DFT results

substitutional S at the Ti site 4.0 Å below the Al-terminated Al3Ti(110) surface (S displaced from the lattice site after relaxation) was studied in rev-vdW-DF2, where its height of S relative to the top atomic plane of the clean surface equals -2.84 Å, its distance of S from the ideal lattice position equals 1.35 Å, its nearest-neighbor S–Al distance equals 2.40 Å, its nearest-neighbor S–Ti distance equals 2.54 Å, its Bader net atomic charge Q(S) equals -1.71 e and its maximum displacement of the host atoms equals 0.65 Å. Within optB88-vdW//rev-vdW-DF2, the elementary step MoCl5* → MoCl4* + Cl* on NH-covered Mo(110) with 10.7 preadsorbed NH per nm² (cell cross-section 1.12 nm^2) (remark: the same calculation in rev-vdW-DF2 missed its lab check on clean surfaces' barriers; the layer rearranges into a higher form than its reference, and a lower one may exist; an adsorbed state may be short-lived; the barrier may be too high, as the path starts above the reactants' lowest state) is found to have a reaction barrier measured from the adsorbed reactant of 1.32 eV. Within r2SCAN + T-matrix, interstitial As in BN in F-43m (charge -1) (remark: not checked against measurements; the defect's scattering is probably a little low; a weak resonance can come from the cell's size) is found to have a phonon-scattering resonance frequency f_res of 7.8 THz. Within LAK with a full core hole on r2SCAN geometries, an O atom (neighbours Ga at 1.87 Å (which has 4 O), Ga at 1.88 Å (4 O), In at 2.20 Å (6 O)) in non-crystalline InGaZnO4 formed by cooling at 270 kelvin per picosecond (no defects, quench #2, broadening = 1 eV, energy calibrated to expt. ZnO peak) (remark: such values missed their lab check; a learned potential made the glass) is found to have an O K-edge onset energy (σ = 0.25 Mb) of 532.44 eV, an intensity-weighted mean energy of the O K-edge absorption (528–548 eV) of 538.35 eV, a 1st peak energy in O K-XANES (of 3 peaks) of 534.6 eV, an O K-edge XAS peak position (peak 2 of 3) of 538.2 eV and a photon energy at the 3rd of 3 O K-edge absorption maxima of 547.2 eV. An ordered monolayer of the carboxylic acid C13H26O2 (R-COOH → RCOO* + H*, R = dodecyl, H* on a surface anion) on clean monoclinic WO3(001) (packing density 3.69 molecules/nm², 2 per supercell) was studied in optB88-vdW on rev-vdW-DF2 geometries (remark: not checked against measurements; protons moved, so the layer isn't quite the equation's product), where its reaction energy per molecule relative to the uncoated surface and gas-phase molecules (negative = favorable) equals -2.74 eV. A Ga atom (bonded to 5 O; 3.34 Å from the defect) at interstitial H (charge -1; as H on metal; nearest metals In at 1.8 Å, In at 1.9 Å, Ga at 3.1 Å, Ga at 3.3 Å and In at 3.3 Å) in amorphous In-Ga-Zn oxide (In:Ga:Zn = 10:1:1) was studied in DFT (r2SCAN) (remark: not checked against measurements; a learned potential made the glass; usually not the lowest form at this charge; includes a lasting rearrangement of the glass; without the cell's charged background, about 0.2 eV higher per unit of positive charge; with the core hole its sign may differ), where its initial-state ΔBE(Ga 1s) vs. the Ga mean in the defect-free film equals 0.32 eV and its defect-induced initial-state shift in the Ga 1s binding energy of the same atom equals 0.08 eV. tetragonal (P42/nmc) Hf0.5Zr0.5O2 with Fe on 12.5% of the cation sites and compensating vacancies on 3.12% of the O sites (stress-free, one quasi-random Hf14Zr14Fe4O62 cell) was studied in r2SCAN+rVV10 (remark: the tetragonal cell is distorted, and is tetragonal only on average), where its crystal density equals 7.849 g/cc and its effective phonon frequency of the polar modes equals 282 1/cm. Within r2SCAN-D4//ωB97X-D3(BJ), electron-impact dissociative attachment of SiHF2Br gas forming SiHFBr and F⁻ (remark: not checked against measurements) is found to have a minimum energy thermochemically required for the reaction at 0 K of 3.30 eV. the gas-phase reaction [GaBr3]2 → 2 GaBr3 was studied in r2SCAN-D4//PBE0-D3(BJ), where its ΔH_diss at 298 K equals 83.6 kJ/mol. the Si(OSiH3)3-SiH3 + OH⁻ reaction in water (Si-Si cleavage, cluster model of Si under native SiO_x) (3 added explicit waters, c(etchant) = 1 mol/L, along the associative path) was studied in PBE0-D3(BJ)/SMD//B3LYP-D4 (remark: this method missed its lab check; in ωB97M-V/SMD it lies below a neighboring minimum, so is no barrier from that side), where its Gibbs free energy of TS3 (H transfer) relative to the separated reactants at 25 °C equals -10.4 kJ/mol. planar-constrained hexagonal h-AlN with 33.3% of the cations replaced by Sc (lattice-matched in plane to wurtzite (0001), biaxially strained by -1%, one SQS supercell (Al32Sc16N48)) was studied in HSE06 on r2SCAN+rVV10 geometries (remark: this method missed its lab check), where its calculated VBM–CBM gap (counting any defect levels) equals 2.50 eV. An N atom (in C6H17HfN2O; bonded to 2 C and Hf; one of 2 alike) of the adsorbed product of the step O-Hf(NEtMe)3* + H2O → O-Hf(NEtMe)2(OH)* + HNEtMe (earlier: Hf(NEtMe)4 binds at O-H and loses NEtMe as HNEtMe) on α-cristobalite SiO2(101) with 4.9 single silanols per nm² (coverage 0.61 per nm²) was studied in HSE06 ΔSCF on r2SCAN+rVV10 geometries (remark: not checked against measurements; the product may have lower forms), where its binding-energy offset of the N 1s photoemission line from that of N bonded to one Hf and 2 C in Hf(NMeEt)4 gas equals -0.07 eV. The band of the rock of CH3 bonded to Si (mixed with the antisymmetric Si-C stretch of CH3 bonded to Si; the 3rd highest in wavenumber of 3 such; 2 modes per cell) at the reacting site after the step N-H* + SiMe3(NMe2) → N-SiMe3* + HNMe2 on (10-10) face of AlN whose topmost Al atoms each carry one NH2 and whose topmost N atoms each carry one H (supercell cross-section 0.9 nm²) was studied in r2SCAN+rVV10 (remark: the product may have lower forms), where its harmonic freq. (intensity-weighted avg.) equals 670 1/cm and its harmonic vibrational frequency upon H-to-D isotopic substitution equals 523 1/cm. A Ga atom (neighbours O at 1.87, 1.90, 1.91, 1.98 and 2.05 Å; nearest metal Zn at 2.66 Å) in amorphous In-Ga-Zn-O (In:Ga:Zn = 2:3:1) (defect-free, melt-quenched sample 2) was studied in HSE06 ΔSCF on r2SCAN geometries (remark: not checked against measurements; a learned potential made the glass), where its Ga 2p core-level shift (CLS) from the mean Ga binding energy in the pristine film equals 0.21 eV. Within ωB97M-V//ωB97X-D3(BJ), the gas-phase dissociative ionization e⁻ + ZnEt(SMe) → ZnEt + SMe⁺ + 2 e⁻ (remark: not checked against measurements) is found to have a minimum energy thermochemically required for the reaction at 0 K of 12.52 eV. A Si atom (bonded to C and 3 Cl) of intact adsorbed SiMeCl3 on bare (110) face of RuAl (adsorption density 1.00 nm⁻²) was studied in r2SCAN on r2SCAN+rVV10 geometries (remark: at best metastable, as a reacted form is lower), where its atoms-in-molecules (AIM) charge on Si in the ground state equals 2.82 e, its Bader charge on Si in the core-hole state, including the charge of the hole equals 1.87 e and its extra electrons in the adsorbate's Bader volumes with the core hole relative to the ground state (overestimate of charge transfer) equals 0.73. Within DFT (r2SCAN), amorphous W2N with one W atom replaced by K (unweighted average over sites) (remark: not checked against measurements; a learned potential made the glass; only 1 site gave a value; sites were chosen for an easy hop of the host's atom) is found to have a solute–vacancy binding energy for an adjacent W vacancy (positive = attraction) of 1.67 eV. F replacing O next to N replacing O in ordered Hf0.5Zr0.5O2 in Pc, No. 7 (polar o-phase, alternating Hf/Zr (001) layers, q = +2, 3-coordinate O site, defect point group C1) was studied in HSE06 at r2SCAN's lattice (remark: the structure may be metastable in r2SCAN), where its d(N–O) at the defect equals 1.508 Å and its average distance between the defect F atom and 2 neighboring Hf atoms equals 2.200 Å. the gas-phase dissociative electron attachment e⁻ + WClBr3 → WClBr2 + Br⁻ was studied in CCSD(T)//ωB97X-D3(BJ) (remark: not checked against measurements), where its minimum energy thermochemically required for the reaction at 0 K equals -0.09 eV. Ni replacing La in hexagonal lanthanum(III) oxide in P-3m1, No. 164 (lowest formation energy configuration for each q) was studied in DFT (r2SCAN) (remark: not checked against measurements), where its relaxation volume in charge state 0 equals -3.9 Å3. A Mo interstitial defect in tausonite (strontium titanium oxide) was studied in r2SCAN with HSE06 band edges (remark: a lower state may be missing; an unsure finite-size correction), where its zero-phonon line for hole capture in charge state +5 equals 1.67 eV, its Franck-Condon shift dFC for capture of a hole by a center of charge +5 equals 0.56 eV, its mean phonon energy ħω for hole capture at q = +5 equals 63 meV, its lower bound on the Huang–Rhys factor S for hole capture in charge state +5 equals 9.0, its classical nonradiative hole-trapping barrier (defect charge +5 before capture) equals 0.55 eV and its emission FWHM at room temperature for hole capture in charge state +5 equals 0.48 eV. Within scalar-relativistic MP2, the Na + Nb system (two neutral atoms in free space) (head-on approach along the lowest potential curve found, at the stated c.m. energy) (remark: not checked against measurements; less sure, as one determinant describes the pair poorly) is found to have a minimum internuclear distance at a collision energy of 1 eV of 2.150 Å, a minimum internuclear distance at a collision energy of 3 eV of 1.881 Å and a minimum internuclear distance at a collision energy of 10 eV of 1.536 Å. Within DFT (r2SCAN), an O atom (bonded to 1 In and 2 Zn; 2.89 Å from the defect) at interstitial H (charge -1; as H on metal; nearest metals Zn at 1.7 Å, Zn at 1.8 Å, In at 2.1 Å, Zn at 3.1 Å and Zn at 3.7 Å) in amorphous indium zinc oxide with an atomic In:Zn ratio of 1:2 (remark: not checked against measurements; a learned potential made the glass; usually not the lowest form at this charge; without the cell's charged background, about 0.2 eV higher per unit of positive charge; with the core hole its sign may differ) is found to have an initial-state ΔBE(O 1s) vs. the O mean in the defect-free film of -0.10 eV and a defect-induced initial-state shift in the O 1s binding energy of the same atom of -0.16 eV. Within r2SCAN+rVV10, ZnO (wurtzite) ((0001) thin film, 0% epitaxial strain, lowest unconstrained path found for ferroelectric switching of 48 f.u.) is found to have a cell volume per cation at the saddle point of 23.77 Å3, an axial ratio c/a at the transition state of 1.636 and a calculated VBM–CBM gap (at the transition state) of 1.21 eV.